Computed values

1. bare (111) face of copper, reaction Ru(chd)(CO)3 → Ru(chd)(CO)2* + CO* (Ru(chd)(CO)3 = tricarbonyl(1,3-cyclohexadiene)ruthenium) at a full inhibitor layer of 3-hexyne (bound by hexyne → C6H9* + ½ H2; 2.7 per nm²), supercell area 1.48 nm², p_gas = 10 Pa: transition-state theory on rev-vdW-DF2//r²SCAN+rVV10 (remark: not checked against measurements; with estimated vibrations) Arrhenius activation energy of the reaction from the adsorbed state (250 °C) 1.52 eV, log10 of the rate constant of the reaction from the adsorbed state in s⁻¹ (250 °C) -2.1, log10 of the reverse rate constant in s⁻¹ (250 °C) 4.5, log10 of the forward rate per site in s⁻¹, ignoring the reverse reaction (250 °C) -13.3
2. bare (110) face of tungsten, reaction [C4H9S]* + SiH2(NEt2)2 → NEt2* + [C4H9S]SiH2(NEt2) (SiH2(NEt2)2 = bis(diethylamino)silane) at a full inhibitor layer of butanethiol (bound by BuSH → C4H9S* + ½ H2; 6.1 per nm²), simulation cell cross-section 1.48 nm²: optB88-vdW//r²SCAN+rVV10 (remark: not checked against measurements; from a constrained structure, not a true saddle) transition-state energy (relative to the separated reactants) 8.96 eV, activation barrier (from the adsorbed state) 9.62 eV